Simulation summary

Al/W co-doped tetragonal ZrO2 (P42/nmc) with 6.25% Al and 3.12% W on the cation sites, zero external stress, random alloy modelled by one Zr29Al2WO64 SQS by GGA-PBEsol (remark: the same calculation in r2SCAN+rVV10 missed its lab check; the tetragonal cell is distorted, and is tetragonal only on average) → relative energy with respect to the ferroelectric Pca2_1 phase -8.9 meV per formula unit